Si(100)-(2×1) surface with all dimers doubly occupied by H (one per dimer atom), one impact of a neutral 50 eV Ar atom, incident at 55° from the normal, on a line that passes 1.07 Å from H 1.4 Å above the top and 1.85 Å from Si at the top, slab at 0 K by r2SCAN molecular dynamics (remark: one trajectory, not a mean) => maximum depth d<sub>max</sub> of Ar below the topmost host atom (negative above it) 0.35 angstrom, nearest approach of the impinging particle to any hydrogen atom 1.68 angstrom, nearest approach of the impinging particle to any silicon atom 1.50 angstrom, largest recoil energy imparted to any one silicon atom of the target 19.20 eV, largest recoil energy imparted to any one hydrogen atom of the target 2.17 eV